First-principles data

According to optB88-vdW//r2SCAN+rVV10, (cyclopentadienyl)tris(dimethylamido)hafnium adsorbed on a full inhibitor layer of benzotriazole (bound by benzotriazole + OH* → C6H4N3* + H2O; 4.2 per nm²), less one molecule per cell, on amorphous HfO2 surface with an OH density of 6.7 nm⁻² (1.19 nm² supercell) (remark: not checked against measurements; one patch of a glass that a learned potential made) has a molecular adsorption energy (negative if bound) of -1.07 eV.